First-principles data

gaseous CrO2H2⁻, doublet, anion of: dihydridodioxochromium by ωB97X-D3(BJ) => distance from the chromium centre to a ligand oxygen atom 1.589 Å, distance from the chromium centre to a ligand hydrogen atom 1.601 Å, hydrogen–chromium–hydrogen angle 94 degrees, smallest ∠(H–Cr–O) 108 degrees, maximum H-Cr-O angle 109 degrees, oxygen–chromium–oxygen angle 125 degrees